[DFT (r2SCAN)] 3C-silicon carbide, Au_Si center: Bader charge of the Au atom (defect charge +1) = 0.33 e, Bader charge of the Au atom (defect charge 0) = 0.25 e, Bader charge of the Au atom (defect charge -1) = 0.17 e